Computed values

Sb2Al3N5 (space group I-4m2, #119), at 3 GPa; LDA; density of states within about 0.2 eV of the Fermi level: 0.187 states/eV per atom
gamma-TiCu, -2.4% biaxial strain in the (100) plane; HSE06; density of states within about 0.2 eV of the Fermi level: 0.413 states/eV per atom; mean Fermi velocity: 5.001 10⁵ m/s; energy relative to the unstrained cell: 10.10 meV/atom; mean in-plane stress, positive in tension: -5.009 GPa
CaSrSb2As2 (space group Pm); LDA+U; density of states within about 0.2 eV of the Fermi level: 0.277 states/eV per atom
Ag2CuAl3 (space group Cmmm); HSE12s; density of states within about 0.2 eV of the Fermi level: 0.290 states/eV per atom
HfTiPt2W2 (space group Imm2, #44), on the lattice of HfTiNi2W2; r2SCAN; density of states within about 0.2 eV of the Fermi level: 0.824 states/eV per atom
PdCoSi2 (space group P2_1, #4); optB88-vdW; density of states within about 0.2 eV of the Fermi level: 0.426 states/eV per atom
V5Cr (space group P4/mmm, #123); r2SCAN; density of states within about 0.2 eV of the Fermi level: 1.437 states/eV per atom
CaNi2Ge2 (space group I4/mmm); r2SCAN; density of states within about 0.2 eV of the Fermi level: 0.591 states/eV per atom; Drude plasma energy (mean over directions): 5.338 eV; Drude plasma energy (in the basal plane): 5.364 eV; Drude plasma energy (along c): 5.287 eV; resistivity times mean free path, ρλ (mean over directions): 9.745 10⁻¹⁶ Ω m²; resistivity times mean free path, ρλ (in the basal plane): 9.002 10⁻¹⁶ Ω m²
ScAuAg (space group I4mm, #107); HSE06; density of states within about 0.2 eV of the Fermi level: 0.301 states/eV per atom; mean Fermi velocity: 6.525 10⁵ m/s
RhPt5 (space group C2/m, #12), +3.6% uniaxial strain along [100], other dimensions held; optPBE-vdW; density of states within about 0.2 eV of the Fermi level: 2.102 states/eV per atom; energy relative to the unstrained cell: 18.21 meV/atom; uniaxial stress, positive in tension: 9.780 GPa
CuGePTe (space group R3m, #160); PBEsol; density of states within about 0.2 eV of the Fermi level: 0.331 states/eV per atom; mean Fermi velocity: 4.397 10⁵ m/s; shear modulus (Hill average): 14.66 GPa; Young's modulus (Hill average): 41.03 GPa; elastic constant C11: 81.00 GPa; elastic constant C12: 69.89 GPa
Al4N3P (space group P3m1, #156), at 3 GPa; HSE06; density of states within about 0.2 eV of the Fermi level: 0.018 states/eV per atom
W3Ta2C5 (space group P-6m2); HSE06; density of states within about 0.2 eV of the Fermi level: 0.315 states/eV per atom
NbIrZn (space group P-62m, #189); HSE06; density of states within about 0.2 eV of the Fermi level: 0.619 states/eV per atom
IrNi (space group P4/mmm, #123), on the lattice of IrRh; N12; density of states within about 0.2 eV of the Fermi level: 1.575 states/eV per atom; mean Fermi velocity: 3.038 10⁵ m/s; largest spin moment on one atom: 0.000 μB; Drude plasma energy (mean over directions): 6.398 eV; Drude plasma energy (in the basal plane): 6.778 eV; Drude plasma energy (along c): 5.560 eV
Au2ZnAsS4 (space group I-42m); SG4; density of states within about 0.2 eV of the Fermi level: 0.385 states/eV per atom